Calculated properties

At the PET-OMat-S (machine-learned potential) level, Ca2MgNSb (P4/mmm, No. 123) shows an atomic volume of 21.0 Å³/atom.
According to PBEsol, SiGeO4 (I-4m2, No. 119) has an atomic volume of 9.6 Å³/atom.
According to EAM (force field), Pt5Pd (P2/m, No. 10) has an atomic volume of 15.0 Å³/atom.
At the PBEsol level, Cd2HgBeS4 (R3m) shows an atomic volume of 22.1 Å³/atom.
At the r2SCAN+rVV10 level, NiAuIn4 (P4/mmm, No. 123) shows an atomic volume of 21.1 Å³/atom.
At the HSE06 level, LaAlTa2O8 (P2/m, No. 10) shows an atomic volume of 12.3 Å³/atom.
At the PET-OMAD-S (machine-learned potential) level, SrZrAg2Zn2 (P-3m1) shows an atomic volume of 21.3 Å³/atom.
According to PET-MAD-S 1.6 (machine-learned potential), MgHg4Se2Te3 (I-4m2) has an atomic volume of 32.8 Å³/atom.